First-principles data

We ran harmonic transition-state theory on optB88-vdW//rev-vdW-DF2 on the reaction H2* → 2 H* on Mo(110) precovered with 1.7 (Cp) per nm² (1.75 nm² cell) (remark: the same calculation in rev-vdW-DF2 missed its lab check on clean surfaces' barriers) and found that its log10(k<sub>f</sub>/s⁻¹) at 200 °C is 12.9, its log10(k<sub>f</sub>/s⁻¹) at 300 °C is 13.0, its log10(k<sub>f</sub>/s⁻¹) at 400 °C is 13.0, its log10(k<sub>rev</sub>/s⁻¹) at 300 °C, per site at unit coverages is 5.2 and its log10 γ (reaction probability per gas-phase collision with the surface, no blocking by the layer, 300 °C) is 0.0.
When the reaction Ru(CH3C(CH)CHC(CH2)CH3)(EtCp)* → Ru(EtCp)* + CH3C(CH)CHC(CH2)CH3* on Ru(10-15) is calculated with harmonic transition-state theory on optB88-vdW//rev-vdW-DF2 (remark: the same calculation in rev-vdW-DF2 missed its lab check on barriers; no saddle, as the path falls straight to the products), the log10(k<sub>f</sub>/s⁻¹) at 200 °C is 0.8, the log10(k<sub>f</sub>/s⁻¹) at 300 °C is 2.8, the log10(k<sub>f</sub>/s⁻¹) at 400 °C is 4.3 and the log10(k<sub>rev</sub>/s⁻¹) at 300 °C, per site at unit coverages is -1.2.
When loss of a C atom from CCHCHCHCC* to the Ir(211) surface, leaving CCHCHCHC* + C* is calculated with harmonic transition-state theory on r²SCAN+rVV10//rev-vdW-DF2 (remark: the same calculation in rev-vdW-DF2 missed its lab check on barriers), the log10(k<sub>f</sub>/s⁻¹) at 200 °C is 3.0, the log10(k<sub>f</sub>/s⁻¹) at 300 °C is 4.9, the log10(k<sub>f</sub>/s⁻¹) at 400 °C is 6.3 and the log10(k<sub>rev</sub>/s⁻¹) at 300 °C, per site at unit coverages is 2.8.
We ran harmonic transition-state theory on RPBE//rev-vdW-DF2 on the reaction W(N(CH3)2)2* + H* → W(N(CH3)2)* + HN(CH3)2* on Si-terminated tetragonal WSi2(112) (remark: only an estimate, as no saddle converged) and found that its log10 of the site-normalized forward rate constant in s⁻¹ at unit coverages, 200 °C is 1.9, its log10 of the site-normalized forward rate constant in s⁻¹ at unit coverages, 300 °C is 4.1, its log10 of the site-normalized forward rate constant in s⁻¹ at unit coverages, 400 °C is 5.7 and its log10(k<sub>rev</sub>/s⁻¹) at 300 °C, per site at unit coverages is 2.7.
We ran harmonic transition-state theory on optB88-vdW//rev-vdW-DF2 on the reaction C2H2* → 2 CH* on Rh(111) precovered with 3.0 CHC per nm² (1.01 nm² cell) (remark: the same calculation in rev-vdW-DF2 missed its lab check on clean surfaces' barriers) and found that its log10(k<sub>f</sub>/s⁻¹) at 200 °C is 3.4, its log10(k<sub>f</sub>/s⁻¹) at 300 °C is 5.1, its log10(k<sub>f</sub>/s⁻¹) at 400 °C is 6.2 and its log10(k<sub>rev</sub>/s⁻¹) at 300 °C, per site at unit coverages is 0.8.
When the reaction H2* + Br* → HBr* + H* on Si/Ti-terminated C54-TiSi2(131) (axes a < b < c) is calculated with harmonic transition-state theory on RPBE//rev-vdW-DF2 (remark: DFT didn't follow the whole path), the log10 of the site-normalized forward rate constant in s⁻¹ at unit coverages, 200 °C is -8.7, the log10 of the site-normalized forward rate constant in s⁻¹ at unit coverages, 300 °C is -4.9 and the log10 of the site-normalized forward rate constant in s⁻¹ at unit coverages, 400 °C is -2.3.
We ran harmonic transition-state theory on RPBE//rev-vdW-DF2 on the MoSi<sub>2</sub>(110) surface step CH<sub>3</sub>CHCH(a) → CH<sub>3</sub>CCH(a) + H(a) (tetragonal phase, Mo/Si-terminated) and found that its log10(k<sub>f</sub>/s⁻¹) at 200 °C is 9.6, its log10(k<sub>f</sub>/s⁻¹) at 300 °C is 10.1, its log10(k<sub>f</sub>/s⁻¹) at 400 °C is 10.5 and its log10(k<sub>rev</sub>/s⁻¹) at 300 °C, per site at unit coverages is 6.7.
We ran harmonic transition-state theory on rev-vdW-DF2 on the elementary step CHCC* → CH* + C2* over the Si termination of CoSi<sub>2</sub>(111) in the presence of preadsorbed oxygen (8.1 atoms/nm²) (lateral cell area: 1.12 nm²) (remark: this method missed its lab check on clean surfaces' barriers; the surface itself rearranges; the layer rearranges into a lower form than its reference; an adsorbed state may be short-lived; the layer has a lower arrangement that the search missed; the barrier may be too high, as the path starts above the reactants' lowest state; counts from the reactant's rearranged layer; the top may be too high, as its layer is in a higher form than the reactant's; the search may have missed a lower arrangement of the layer; may include a further rebuilding of the surface) and found that its log10(k<sub>f</sub>/s⁻¹) at 200 °C is -7.7, its log10(k<sub>f</sub>/s⁻¹) at 300 °C is -4.1, its log10(k<sub>f</sub>/s⁻¹) at 400 °C is -1.6 and its log10(k<sub>rev</sub>/s⁻¹) at 300 °C, per site at unit coverages is 7.7.
We ran harmonic transition-state theory on rev-vdW-DF2 on SiCl<sub>3</sub>* -> SiCl<sub>2</sub>* + Cl* on δ-Ni<sub>2</sub>Si(100) with Ni termination, in the b < a < c setting (remark: this method missed its lab check on barriers) and found that its log10(k<sub>f</sub>/s⁻¹) at 200 °C is 10.3, its log10(k<sub>f</sub>/s⁻¹) at 300 °C is 10.7, its log10(k<sub>f</sub>/s⁻¹) at 400 °C is 10.9 and its log10(k<sub>rev</sub>/s⁻¹) at 300 °C, per site at unit coverages is 8.7.
When SiH<sub>4</sub>(a) + I(a) → SiH<sub>3</sub>(a) + HI(a) on TaSi<sub>2</sub>(10-12) (Si-terminated) is calculated with harmonic transition-state theory on optB88-vdW//rev-vdW-DF2 (remark: the same calculation in rev-vdW-DF2 missed its lab check on barriers; the surface itself rearranges; the barrier may be far too high, as the path may not begin at the reactant's lowest pose), the log10 of the site-normalized forward rate constant in s⁻¹ at unit coverages, 200 °C is -1.6, the log10 of the site-normalized forward rate constant in s⁻¹ at unit coverages, 300 °C is 1.1 and the log10 of the site-normalized forward rate constant in s⁻¹ at unit coverages, 400 °C is 3.1.
We ran harmonic transition-state theory on rev-vdW-DF2 on CH<sub>2</sub>CH* → CH<sub>2</sub>C* + H* on the Mo/N-terminated β-Mo<sub>2</sub>N(001) surface (remark: this method missed its lab check on barriers) and found that its log10(k<sub>f</sub>/s⁻¹) at 200 °C is 12.1, its log10(k<sub>f</sub>/s⁻¹) at 300 °C is 12.2, its log10(k<sub>f</sub>/s⁻¹) at 400 °C is 12.3 and its log10(k<sub>rev</sub>/s⁻¹) at 300 °C, per site at unit coverages is 6.6.
We ran harmonic transition-state theory on rev-vdW-DF2 on the reaction SiClOC(CH3)(CHC(CH3)(O))* → acac* + SiCl* on Si-terminated PtSi(011) (axes b < a < c) (acac: acetylacetonate) (remark: this method missed its lab check on barriers; the barrier may be too low, as DFT didn't follow the whole path) and found that its log10(k<sub>f</sub>/s⁻¹) at 200 °C is -2.9, its log10(k<sub>f</sub>/s⁻¹) at 300 °C is 0.3, its log10(k<sub>f</sub>/s⁻¹) at 400 °C is 2.5 and its log10(k<sub>rev</sub>/s⁻¹) at 300 °C, per site at unit coverages is 4.3.